Computed values

1. tetragonal As2 Ni1 Sr1 Ti1 [I-4m2], fixed SrVNiAs$_2$ cell: rMS-RPBEl calculated band-gap energy 0.00 eV
2. orthorhombic ordered Ta$_{0.125}$Nb$_{0.875}$ [Immm]: PET-MAD-S 1.6 (machine-learned potential) min. optical phonon freq. at Γ (imag. as negative) 58.11 1/cm
3. monoclinic Cd1 Cu4 S7 Si2 [C2]: DFT-LDA calculated band-gap energy 1.06 eV
4. Mo3Nb7 [C2/m]: BEEF-vdW calculated band-gap energy 0.00 eV
5. URh2Ge2 [I4/mmm], +0.8% uniaxial strain along [100]: MACE-MPA-0 (machine-learned potential) E$_{strain}$ 0.473 meV atom⁻¹, uniaxial stress (+ tensile, − compressive) 1.075 GPa
6. CaS2 [Pna21]: r2SCAN meta-GGA formation energy -1.55 eV atom⁻¹
7. hexagonal ordered Hf$_{0.5}$Ti$_{0.5}$As$_{0.5}$Sb$_{0.5}$ [P6$_3$mc]: r2SCAN meta-GGA average volume per atom 21.1 A^3/atom
8. CrB-type niobium monoboride, biaxially strained by +1% in the (010) plane: DFT-LDA average DOS within approximately ±0.2 eV of the Fermi level 0.242 states/eV per atom, mean Fermi speed 5.724 10⁵ m/s